Calculated properties

WMo2VTe8 (Pmm2), P substituting for Te (site 3 of 4), 1 in 16 by rVV10 -> mean density of states in a window of roughly ±0.4 eV centred on E_F 0.414 states/eV per atom, spin polarisation of the electronic states near the Fermi level -2.65 %, net magnetic moment of the simulation cell (spin only) 0.827 Bohr magnetons, highest spin moment of any atom 0.517 Bohr magnetons
Ga4TeSe2S (No. 6) by DFT (LDA) -> electron effective mass m* 0.16 m_e
LaRuFeSi2 (No. 119), Zr replacing La, 1 out of 5 by DFT-r2SCAN -> mean density of states in a window of roughly ±0.4 eV centred on E_F 0.624 states/eV per atom
Fe8N, (101) thin film, thickness ≈ 8 Å by DFT-PBEsol -> total magnetic moment per atom 2.08 μB per atom
SrCa2Te3 (No. 164), Sb replacing Te (next to 3 Ca and 3 Sr), 1 out of 12 by SevenNet-0 (machine-learned potential) -> substitutional energy 1.79 eV
Hf3S4Te2 (No. 12), isolated sheet, 1 ML by rev-vdW-DF2 -> ionization potential 5.14 eV
SrInB2O6 (R-3), Sn substituting for In, 1 in 4 by DFT-r2SCAN -> mean density of states in a window of roughly ±0.4 eV centred on E_F 0.431 states/eV per atom
Cs2TeI4 (No. 139) by TASK -> electron effective mass m* 0.87 m_e
HfPtAl (10-10) (No. 189), film 18.4 angstroms in thickness by DFT-HSE06 -> WF 4.05 eV
beryllium telluride (BeTe) (No. 136) by DFT-HSE06 -> computed max. energy gap near E_F 2.629 eV, computed occupied-unoccupied gap 2.629 eV [lab value: BeTe (F-43m): band gap = 2.8 eV (indirect)]
Ga5Al3N5P3 (P3m1), In substituting for Ga (site 4 of 5), 1 in 15 by vdW-DF3-opt2 (remark: doubtful: it includes the strain energy of another functional's geometry) -> substitutional energy 1.69 eV
ZrSn3S7Se (No. 156), neutral Li interstitial, supercell size: 36 atoms, reference: pure elements by DFT-r2SCAN (remark: doubtful: it includes the strain energy of another functional's geometry) -> defect formation enthalpy ΔH_f -1.53 eV
In5Ga2AsSb6 (No. 8), Al replacing Ga (next to 1 As and 3 Sb), 1 out of 6 by vdW-DF2 (remark: doubtful: it includes the strain energy of another functional's geometry) -> substitutional energy -0.43 eV
Sn2SiGeN4 (No. 8) by DFT-r2SCAN -> formation enthalpy -0.25 eV/atom
K2NaAg3C6N6 (No. 162), neutral vacant Ag site, 36-atom supercell by PBEsol+D3(BJ) -> net magnetic moment of the simulation cell (spin only) 1 Bohr magnetons, highest spin moment of any atom 0.201 Bohr magnetons
CaSn4Se6 (100) (No. 35), film 8.7 angstroms in thickness by DFT-r2SCAN (remark: doubtful: it includes the strain energy of another functional's geometry) -> specific surface energy 0.25 J/m^2